DFT results

SrPdZnGe2 (space group I-4m2, No. 119), (100) face, 6.4 Å film by hybrid DFT (HSE06) → electron work function 3.83 eV
M-type GdTaO4 (space group C2/c) by TASK → maximum local spin moment 6.750 μ_B
HgGa4P4Se (space group R3m), (11-20) surface, 7.8 Å film by hybrid DFT (HSE06) → electron affinity χ 3.79 eV
Mg2WRh3 (space group P4/mmm), neutral O interstitial, 24-atom cell by hybrid DFT (HSE06) → average DOS within approximately ±0.4 eV of the Fermi level 0.422 states/eV per atom
NbV2C2 (space group R-3m) by DFT (r2SCAN) → formation energy -0.62 eV per atom
NbRu3Co2Al4 (space group P4mm, No. 99), (110) face, 6.4 Å film by hybrid DFT (HSE06) (remark: doubtful: it includes the strain energy of another functional's geometry) → specific surface energy 2.36 J/m2
Ag7Al (space group Fm-3m, No. 225), substitutional Sn impurity at the Al site, 1 in 4 by DFT (PBEsol) → energy of substitution 0.18 eV
Cu3Zn (space group P6_3/mmc, No. 194), substitutional Ni impurity at the Zn site, 1 in 6 by DFT (r2SCAN) (remark: doubtful) → average DOS within approximately ±0.4 eV of the Fermi level 0.308 states/eV per atom
AgSn (space group I4/m, No. 87), (100) face, 10.6 Å film by DFT (PBEsol) → average DOS within approximately ±0.2 eV of the Fermi level 0.436 states/eV per atom
Ti2GaN, slab model of the (11-20) surface, about 9 Å thick (on the ordered crystal's own axes), with Hf for the outermost Ti by hybrid DFT (HSE06) (remark: doubtful) → electron work function 3.31 eV
LaCoZn (space group P31m, No. 157), neutral interstitial Ar atom, 27-atom cell, from the pure elements by DFT (PBEsol) → defect formation energy 3.27 eV
PbSnSSe (space group Cm, No. 8), substitutional As impurity at the S site (site 1 of 2), 1 in 9 by DFT (PBEsol) (remark: doubtful) → energy of substitution 1.08 eV
Hf3Zr2Mn (space group Cmmm, No. 65), (100) face, 7.3 Å film by rev-vdW-DF2 → calculated band-gap energy 0.00 eV
Nb6PtGa (space group I4/mmm), (100) surface, 7.1 Å film by DFT (PBEsol) → specific surface energy 2.23 J/m2
MgCdTe2 (space group Pmc2_1, No. 26), (110) face, 4.0 Å film by hybrid DFT (HSE06) → VBM depth below vacuum 6.07 eV
YAlO3 (space group Pnma), Fe substituting for Al, 1 in 8 by r2SCAN+rVV10 (remark: doubtful: it includes the strain energy of another functional's geometry) → energy of substitution 4.57 eV
AuAg3In (space group R3m, No. 160) by hybrid DFT (HSE06) (remark: doubtful: it includes the strain energy of another functional's geometry) → formation energy 0.01 eV per atom
Nb6Cu7 (space group R-3m), (10-11) surface, 4.2 Å film by hybrid DFT (HSE06) (remark: doubtful: it includes the strain energy of another functional's geometry) → specific surface energy 2.01 J/m2
ScGeBiTe4 (space group R3m, No. 160) by vdW-DF2 (remark: doubtful: it includes the strain energy of another functional's geometry) → formation energy -0.45 eV per atom
Ca4Sn2S3O5 (space group Pm, No. 6) by DFT (PBEsol) → formation energy -2.05 eV per atom
La4RhPd (space group P4/mcc, No. 124), (101) face, 4.7 Å film by hybrid DFT (HSE06) → electron work function 2.70 eV
L21 CrCo2Ge, (110) face, 8.0 Å film by WC → average DOS within approximately ±0.2 eV of the Fermi level 1.091 states/eV per atom, near-EF spin polarization 63.01 %, maximum local spin moment 2.812 μ_B
RuIr7 (space group Fm-3m, No. 225) by hybrid DFT (HSE06) → average DOS within approximately ±0.4 eV of the Fermi level 0.725 states/eV per atom
Nb2CrFe3 (space group R-3m, No. 166), neutral antisite Cr on the Nb sublattice, 24-atom cell by DFT (PBEsol) → average DOS within approximately ±0.4 eV of the Fermi level 1.322 states/eV per atom, near-EF spin polarization -8.42 %, total spin moment per cell 5.827 μ_B, maximum local spin moment 1.448 μ_B
Sc2Co2Si (space group Immm), (100) surface, 3.8 Å film by HISS → average DOS within approximately ±0.2 eV of the Fermi level 0.580 states/eV per atom
Ca3Pd4Sn2 (space group C2/m), (010) surface, 4.5 Å film by hybrid DFT (HSE06) → electron work function 2.72 eV
Co2PdNi5 (space group R3m, No. 160) by DFT (PBEsol) → formation energy 0.06 eV per atom
pyrite-type PdN2 (space group Pa-3), V substituting for Pd, 1 in 16 by MACE-MPA-0 (machine-learned potential) → energy of substitution -1.91 eV
Fe3Ir (space group Pmmn, No. 59) by PBEsol+SOC → net magnetic moment μ 0.00 Bohr magnetons per atom
NbVI6 (space group P-31m), neutral Ar interstitial, 24-atom cell by HSE06+D3(BJ) → calculated widest gap in the density of states around EF 0.856 eV, calculated E_gap (HOMO-LUMO) 0.856 eV, total spin moment per cell 6 μ_B, maximum local spin moment 2.628 μ_B
YRh7 (space group Fm-3m, No. 225), substitutional Pd impurity at the Rh site (next to 12 Rh), 1 in 28 by optB88-vdW (remark: doubtful: it includes the strain energy of another functional's geometry) → energy of substitution 0.26 eV
Nb3W4 (space group R3), neutral W vacancy (site 2 of 2), 35-atom cell, Nb-rich by optB88-vdW (remark: doubtful: it includes the strain energy of another functional's geometry) → defect formation energy 3.74 eV